Crystal & System & Method & Remark & Al 2p3/2 binding energy shift relative to the substrate peak [eV] & Al 2p3/2 BE shift from the substrate line (initial-state part only) [eV] & Final-state relaxation term in BE(Al 2p3/2) − BE(substrate Al 2p3/2) [eV] \\
\hline
clean (0001) face of Al2O3 in the alpha phase & surface Al atom (bonded to 5 O; 1.6 Å below the adsorbate-free surface's top heavy atom) beside reacted NbCl5 (split into Cl4Nb (on Al and O) and Cl (on Al)), areal coverage of 0.73 per square nanometer & r2SCAN ΔSCF on r2SCAN+rVV10 geometries & its lab check passed, but had no case like this; other products may be lower & 0.65 & 0.65 & 0.00 \\